r2SCAN+rVV10 predicts that layered hexagonal (held flat) AlN with C on 2.08% of the anion sites and O on 2.08% of the anion sites (Al48CN46O supercell, cell shape and volume relaxed to zero stress) (remark: the same calculation in HSE06 missed its lab check) has a calculated band gap (counting any defect levels) of 3.87 eV.

HSE06 predicts that tetragonal (P42/nmc) HfO2 co-doped with Al on 6.25% and Gd on 6.25% of the cation sites, with compensating vacancies on 3.12% of the O sites (cell and ions relaxed to zero stress, single Hf28Al2Gd2O62 SQS cell) (remark: not checked against measurements; the tetragonal cell is distorted, and is tetragonal only on average; 4f levels left out) has a calculated band gap (counting any defect levels) of 5.93 eV.

HSE06 on r2SCAN+rVV10 geometries predicts that a CuInP2S6-type monolayer of AgLaP2Se6 (relaxed from a polar start, dipole pointing down) (remark: not checked against measurements; another form is lower than the polar one) has a calculated band gap of 2.68 eV.

LDA gives antipolar Pbca-HfO2 with 6.25% of the host cations replaced by magnesium and 6.25% by tungsten (cell and ions relaxed to zero stress, single Hf28Mg2W2O64 SQS cell) (remark: not checked against measurements) a calculated band gap (counting any defect levels) of 2.53 eV.

HSE06 on r2SCAN+rVV10 geometries predicts that a bilayer of GaSe-type GaInS2 (S-Ga-In-S from the bottom) on SnS2 in AbC BccB stacking (sites lettered from the bottom, anions in capitals, strained to a common lattice) (remark: not checked against measurements) has a calculated band gap of 1.68 eV.

HSE06 on r2SCAN+rVV10 geometries predicts that polar o-ZrO2 with 6.25% of the cations replaced by Lu and 1.56% of the O sites left vacant as compensation (εxx = εyy = -2% referred to the polar phase's (001) plane, this phase's own lowest-energy orientation, one SQS realization, Zr30Lu2O63) (remark: not checked against measurements) has a calculated band gap (counting any defect levels) of 4.87 eV.

DD-PBE0 on r2SCAN+rVV10 geometries gives SrTiO3 (perovskite, 8 f.u. cell, 6 Nd in place of Sr, 6 Al in place of Ti) (one quasi-random cell, stress-free, space group Amm2) (remark: not checked against measurements; 4f levels left out) a calculated band gap of 4.78 eV.

HSE06 on r2SCAN+rVV10 geometries predicts that Sc,H-codoped polar orthorhombic Hf0.5Zr0.5O2 (Pca2₁) with Sc on 6.25% of cation sites and H on 3.12% of anion sites (zero pressure, single Hf15Zr15Sc2O62H2 SQS realization, uniform (no nucleation or domain walls) switching via Pbcm with through-plane O displacement past the cations) has a calculated band gap (at the transition state) of 5.72 eV.

PBEsol gives rock salt ZnO with Ga on 8.33% of the cation sites and compensating vacancies on 4.17% of the cation sites (stress-free, one quasi-random Zn42Ga4O48 cell) (remark: the same calculation in HSE06 missed its lab check) a calculated band gap (counting any defect levels) of 0.97 eV.

DD-PBE0 on r2SCAN+rVV10 geometries predicts that 16-formula-unit rock-salt MgO supercell with 4 Y_Mg and 2 V_Mg (most stable of the configurations tested, unstressed, C2 space group) (remark: not checked against measurements) has a calculated band gap of 6.61 eV.

HSE06 on r2SCAN+rVV10 geometries gives Si/Ce co-doped tetragonal HfO2 (P42/nmc) with 6.25% Si and 6.25% Ce on the cation sites (cell and ions relaxed to zero stress, single Hf28Si2Ce2O64 SQS cell) (remark: not checked against measurements; the tetragonal cell is distorted, and is tetragonal only on average) a calculated band gap (counting any defect levels) of 4.04 eV.

HSE06 on r2SCAN+rVV10 geometries predicts that an AbbA CbA PtSSe/GaS bilayer, PtSSe on top with its Se plane facing GaS, then Pt, then S (stacking written from the bottom layer up, anion sites capitalized, lattice mismatch fully accommodated by strain) (remark: not checked against measurements) has a calculated band gap of 2.29 eV.